DFT results

Within r2SCAN meta-GGA, Ca₃Mg₄Ga₄ (space group Immm) is found to have a formation energy per atom of -0.37 eV/atom.
harmunite (calcium ferrite) was studied in r2SCAN meta-GGA, where its max. atomic moment equals 3.84 μB, its magnetization equals 0.00 T and its energy change from FM to the most stable non-FM ordering equals -151 meV per magnetic atom. In the lab, it shows an ordered moment of 4 μB (for Fe, 4.2 K).
Within r2SCAN meta-GGA, SrRhSb (space group Pnma) is found to have a surface energy of the most stable facet and termination of 0.50 J m-2 and a work function Φ for the most stable facet and termination of 2.30 eV.
rock-salt calcium polonide was studied in HSE06 hybrid DFT, where its calculated E_gap equals 2.07 eV.
ScNb4C4 (space group C2/m) was studied in r2SCAN meta-GGA, where its density equals 6.84 g cm⁻³, its decomposition energy ΔEd (compound minus competing phases) equals 22 meV/atom, its atomisation energy per atom equals 7.41 eV/atom and its electronic density of states at the Fermi level N(EF) equals 0.29 per eV per atom.
Within r2SCAN meta-GGA, the (111) surface plane of MgRh₃ (space group Pm3̄m) is found to have a work function φ of 4.55 eV.
Within r2SCAN meta-GGA, CoTh₂N₃ (space group Immm) is found to have a volume per atom of 14.1 Å^3/atom.
Within r2SCAN meta-GGA, the (111) surface of Sb5Se8 (space group F-43m) is found to have a surface formation energy of 0.15 J m-2.